DFT results

[DFT (r2SCAN)] orthorhombic barium orthosilicate (Pnma, #62): fixed-lattice dE_VBM/dT at 300 K = 0.71 meV/K, shift of the valence band top due to zero-point vibrations in a fixed cell = 343 meV, valence band edge shift at 300 K (fixed lattice) = 477 meV